Simulation summary

- Ga vacancy near the Si3N4/Al0.25Ga0.75N interface, polar faces, d = 3.9 Å from interface 2 into Al0.25Ga0.75N, (000-1) N-face of Al0.25Ga0.75N abutting Si3N4, NN: 4 N: TASK (remark: one site in one model; a nearby site is lower; a lower state of another sort isn't counted; the defect moves or rebonds away from this site; the same calculation in HSE06 missed its lab check) ε(-1/-2) − E_VBM, Al0.25Ga0.75N 1.40 eV